DFT results

Calculations on a slab model of the (110) surface of BiNa (thickness ≈ 12 Å, indexed as {100} in the underlying cubic cell) with r2SCAN yield a work function of 3.5 eV. Calculations on an AlIn6(100) slab in C2/m, no. 12 (17.5 Å thick) with r2SCAN yield a work function of 4.0 eV. With vdW-DF-cx, we obtain for a slab model of the (0001) surface of Ru (approximately 8 Å thick) a work function of 5.2 eV. With LDA, we obtain for the (001) surface of Ni3Al4 in C2/m (18.6 Å film) a work function of 5.0 eV. With r2SCAN, we obtain for an antifluorite Ir2P(111) slab (12.9 Å thick) a work function of 5.0 eV. With r2SCAN, we obtain for a Ge2NiPt(100) slab in Pmn2_1, no. 31 (7.2 Å thick) a work function of 4.8 eV. With r²SCAN+rVV10, we obtain for an orthorhombic PdS2(010) slab (11.2 Å thick) (remark: doubtful) a work function of 4.9 eV. Calculations on a D022 Al3Nb(100) slab in I4/mmm, no. 139 (3.8 Å thick) with PBE yield a work function of 4.3 eV. With WC, we obtain for a (110) film of AuInSn2 (about 7 Å thick (on the ordered crystal's own axes)) a work function of 4.1 eV. Calculations on a CoCu(001) slab in P2/m, no. 10 (6.1 Å thick) with PBE yield a work function of 4.9 eV. Calculations on a BPTa2(11-20) slab in R-3m, no. 166 (6.7 Å thick) with PBEsol yield a work function of 4.6 eV. With PBEsol, we obtain for an inverse Heusler Mn2RuSi(110) slab (4.0 Å thick) a work function of 4.7 eV. With r2SCAN, we obtain for a hexagonal Laves phase Os2Sc(10-10) slab (8.9 Å thick) a work function of 3.7 eV. With PBE, we obtain for a BaS3Ta(10-10) slab in P6_3/mmc, no. 194 (11.8 Å thick) a work function of 2.9 eV. With LDA, we obtain for a GeNi2Si(110) slab in Pmm2, no. 25 (6.8 Å thick) a work function of 4.8 eV. Calculations on an isolated sheet of SeTe3TiW with r2SCAN (remark: doubtful) yield a work function of 5.1 eV. Calculations on a CGePbSi(11-20) slab in R3m, no. 160 (5.7 Å thick) with LDA yield a work function of 4.7 eV. Calculations on a slab model of the (001) surface of Mo5W2 (approximately 10 Å thick, {411} in cubic notation, with tantalum replacing the outermost molybdenum) with optB88-vdW yield a work function of 3.9 eV. Calculations on a (001) film of YAs (about 12 Å thick, with Sc for the outermost Y) with PBE yield a work function of 4.4 eV. Calculations on an Ag3Pd(100) slab in I4/mmm, no. 139 (6.2 Å thick) with revPBE yield a work function of 4.2 eV. With SCAN, we obtain for a Pb-for-In substitution (next to 1 In, 1 S and 2 Se) in a sheet of GaIn3SSe3 (Pb doping level: 16.7%) a work function of 4.8 eV. With PBEsol+SOC, we obtain for Sb substituting for Ti in a sheet of TiSe2 (under +3% of biaxial strain in its plane, 25% Sb) a work function of 5.4 eV. Calculations on the (11-20) surface of BaZrO2 in R3m (3.7 Å film) with RPBE yield a work function of 2.0 eV. With PBEsol, we obtain for the (010) surface of TaWO4 in Cmmm (3.6 Å film) a work function of 5.3 eV.